Simulation summary

Formula  Space group  System  Theory  Remark  Result  expt.
GaBP2  P-4m2  -  PET-MAD-S 1.6 (machine-learned potential)  -  shear modulus (Hill average) 85.08 GPa; Young's modulus (Hill average) 205.6 GPa; elastic constant C11 234.5 GPa; elastic constant C12 36.36 GPa; elastic constant C13 71.58 GPa; elastic constant C33 232.3 GPa  -
Fe3GaBi  R-3m  -0.8% biaxial strain in the (0001) plane  PET-OMat-S (machine-learned potential)  -  volume 15.4 Å³/atom  -
HfGeSi  F222  -  MS2  -  density of states within about 0.2 eV of the Fermi level 0.307 states/eV per atom  -
Ti4TeSe3  P-6m2  -  DFT-PBE  -  volume 18.2 Å³/atom  -
YGaAlN3  P21  +1.6% uniaxial strain along [010]  PET-OMAD-S (machine-learned potential)  -  volume 12.8 Å³/atom  -
PbSiSb2  R3m  -  vdW-DF-C09  -  volume 34.7 Å³/atom  -
2H-aluminium phosphide  -  -  DFT-PBE  -  elastic constant C13 40.87 GPa; elastic constant C33 169.0 GPa; elastic constant C44 37.64 GPa; Poisson's ratio (Hill average) 0.267; Vickers hardness (empirical estimate) 6.894 GPa; longitudinal speed of sound in a polycrystal 7.891 km/s  AlP (F-43m): microindentation hardness 5.5 GPa
Cu2GaAlO4  P2/m  at 10 GPa  DFT-PBE  -  volume 10.2 Å³/atom  -
SiO2  P6222  -1.2% biaxial strain in the (10-10) plane  DFT-PBEsol  -  lattice constant c 5.521 Å; density 2.399 g/cm³; mean distance to the nearest neighbour 1.621 Å; shortest distance from Si to its first shell of neighbours 1.619 Å; longest distance from Si to its first shell of neighbours 1.623 Å; strain normal to the (10-10) plane 1.265 %  unstrained SiO2 (β-quartz, P6222): a = 4.999, c = 5.459 Å, density 2.53 g/cm³ (high-temperature form)
rubidium hexachlorotellurate  Fm-3m  -  DFT (LDA)  -  theoretical smallest direct gap 2.542 eV  -
fluoroperovskite TlCaF3  -  -  DFT-r2SCAN  -  shear modulus (Hill average) 26.85 GPa; Young's modulus (Hill average) 69.94 GPa; elastic constant C11 125.1 GPa; elastic constant C12 25.92 GPa; elastic constant C44 17.36 GPa  -
Ni2AuSn  Cmcm  -2.4% biaxial strain in the (001) plane  DFT-PBEsol  -  volume 13.9 Å³/atom  -
CuZr  Cm  -0.75% biaxial strain in the (001) plane  DFT-PBE  -  volume 17.5 Å³/atom  -
AgNi  P4/mmm  -2.4% uniaxial strain along [001]  DFT-PBEsol  -  mean transverse strain 1.053 %  -
TaGeC2  P63mc  -  DFT-r2SCAN  -  density of states within about 0.4 eV of the Fermi level 0.279 states/eV per atom  -
PtZrP2  P4/nmm  -  DFT-PBE  without LO-TO splitting  top optical phonon 328 cm-1  -
CoRhAl2  P4/mmm  -  PET-OMat-S (machine-learned potential)  -  lowest optical phonon at the zone centre (negative if imaginary) 163.8 cm⁻¹  -
PdPtSe4O10  P-1  -  rVV10  -  longest distance from Pd to its first shell of neighbours 2.065 Å  -
In2GeSiO7  Cm  +1% uniaxial strain along [010]  HSE06@PBE  -  theoretical smallest direct gap 4.240 eV  -
cobalt monoboride  Pnma  +2% uniaxial strain along [100], other dimensions held  DFT-PBEsol  -  uniaxial stress, positive in tension 8.367 GPa  -
FePd4  R-3m  -  EAM (force field)  -  shear modulus (Hill average) 53.41 GPa; Young's modulus (Hill average) 146.3 GPa; elastic constant C11 282.2 GPa; elastic constant C12 154.3 GPa; elastic constant C13 132.7 GPa; elastic constant C33 283.5 GPa  -
ScIn2GaO6  R3  -  WC  -  theoretical band gap 2.09 eV  -
MnFePt6  P4/mmm  -  WC  -  density of states within about 0.2 eV of the Fermi level 0.813 states/eV per atom; spin polarisation near the Fermi level 3.64 %; largest spin moment on one atom 3.850 μB  -
6H-silicon carbide  -  +4.5% biaxial strain in the (0001) plane, other dimensions held  MEAM (force field)  -  energy relative to the unstrained cell 72.69 meV/atom; mean in-plane stress, positive in tension 22.72 GPa  -